DFT results

InAl2BP4 in Pm, no. 6, In_B[0] center, 32-atom host supercell, chemical potentials taken from the elemental phases | HSE06 (remark: doubtful: it includes the strain energy of another functional's geometry) | defect formation enthalpy ΔH_f -1.73 eV
InGa3Al2As6 in P1, no. 1, Li_i[0] center, 36-atom host supercell, chemical potentials taken from the elemental phases | r2SCAN | defect formation enthalpy ΔH_f 0.47 eV
ZrGeSiN4 in I2_12_12_1, no. 24, V_N[0] center (4-fold site), 28-atom host supercell, chemical potentials taken from the elemental phases | PET-OMat-S (machine-learned potential) | defect formation enthalpy ΔH_f 2.29 eV
ordered SrMg0.25Zn0.75 in Pmm2, no. 25, Mg_Sr[0] center (next to 7 Zn), 32-atom host supercell, chemical potentials taken from the elemental phases | optPBE-vdW (remark: doubtful: it includes the strain energy of another functional's geometry) | defect formation enthalpy ΔH_f 0.58 eV
Al8PAs5Sb2 in Cm, neutral Al vacancy (site 4 of 8), 32-atom cell, from the pure elements | HSE06 (remark: doubtful: it includes the strain energy of another functional's geometry) | defect formation enthalpy ΔH_f 3.91 eV
Zr2Sn3Se10 in C2/m, neutral Sn vacancy (site 2 of 2), 30-atom cell, from the pure elements | r²SCAN+D3(BJ) (remark: doubtful: the cell, or its vacuum, may be too small for this result) | defect formation enthalpy ΔH_f 3.17 eV
SnZrGe2O7 in C2, no. 5, Sn_i[0] center, 33-atom host supercell, chemical potentials taken from the elemental phases | LDA (remark: doubtful: it includes the strain energy of another functional's geometry) | defect formation enthalpy ΔH_f 2.62 eV
Al3NAsSb in Cm, no. 8, V_N[0] center (site 1 of 2), 36-atom host supercell, chemical potentials taken from the elemental phases | SevenNet-l3i5 (machine-learned potential) | defect formation enthalpy ΔH_f 2.44 eV
Sc6BiO12 in R-3, no. 148, Ar_i[0] center, 38-atom host supercell, chemical potentials taken from the elemental phases | r2SCAN (remark: doubtful: it includes the strain energy of another functional's geometry) | defect formation enthalpy ΔH_f 3.61 eV
CaMgGe in P31m, neutral Ge vacancy (next to 3 Ca and 6 Mg), 27-atom cell, from the pure elements | HSE06 (remark: doubtful: it includes the strain energy of another functional's geometry) | defect formation enthalpy ΔH_f 2.90 eV
SrZn3Sb3 in R-3, no. 148, Zn_i[0] center, 28-atom host supercell, chemical potentials taken from the elemental phases | r2SCAN | defect formation enthalpy ΔH_f -0.42 eV
Pt7Ag5 in Pmm2, no. 25, V_Pt[0] center (site 2 of 5), in the platinum-rich limit, using a cell of 36 atoms | HSE06 (remark: doubtful: it includes the strain energy of another functional's geometry) | defect formation enthalpy ΔH_f 0.98 eV
MgCd3SeTe3 in R3m, neutral Se-on-Te antisite (site 1 of 3), 32-atom cell, from the pure elements | r2SCAN | defect formation enthalpy ΔH_f -0.45 eV
La2AsSe in R-3m, no. 166, La_i[0] center, 28-atom host supercell, chemical potentials taken from the elemental phases | PBEsol | defect formation enthalpy ΔH_f 4.13 eV
YScIrNi in F-43m, neutral Ir-on-Y antisite, 32-atom cell, from the pure elements | r2SCAN | defect formation enthalpy ΔH_f 1.92 eV
Ti4MoAl3 in Cm, no. 8, Mo_Al[0] center (next to 4 Al, 2 Mo and 6 Ti), 32-atom host supercell, chemical potentials taken from the elemental phases | r2SCAN | defect formation enthalpy ΔH_f 0.93 eV
BaFe2F8 in C2, no. 5, V_Fe[0] center, 33-atom host supercell, chemical potentials taken from the elemental phases | r2SCAN (remark: doubtful: the cell isn't fully relaxed) | defect formation enthalpy ΔH_f 10.04 eV
HfCoSi in Pnma, no. 62, Co_i[0] center, 24-atom host supercell, chemical potentials taken from the elemental phases | PBEsol | defect formation enthalpy ΔH_f 2.34 eV
In4PAs2Sb in P-42m, no. 111, As_Sb[0] center, 32-atom host supercell, chemical potentials taken from the elemental phases | PBEsol | defect formation enthalpy ΔH_f -0.41 eV
KAgCl3 in C2/c, neutral Ag interstitial, 30-atom cell, from the pure elements | r²SCAN+D3(BJ)-ATM (remark: doubtful: it includes the strain energy of another functional's geometry) | defect formation enthalpy ΔH_f -0.40 eV
CaAlSiN3 in P2_1, no. 4, O_i[0] center, 36-atom host supercell, chemical potentials taken from the elemental phases | r²SCAN+rVV10 | defect formation enthalpy ΔH_f -0.38 eV
La3Co2Sn7 in P2/m, no. 10, V_Sn[0] center (site 1 of 4), 24-atom host supercell, chemical potentials taken from the elemental phases | r2SCAN | defect formation enthalpy ΔH_f 1.03 eV
CsClF2 in R-3m, no. 166, V_Cl[0] center, 32-atom host supercell, chemical potentials taken from the elemental phases | WC (remark: doubtful: it includes the strain energy of another functional's geometry) | defect formation enthalpy ΔH_f 2.00 eV
alpha-Li7VN4, v_Li[0] center (next to 4 Li, 4 N and 2 V), 48-atom host supercell, chemical potentials taken from the elemental phases | r²SCAN+D3(BJ)-ATM (remark: doubtful: it includes the strain energy of another functional's geometry) | defect formation enthalpy ΔH_f 2.58 eV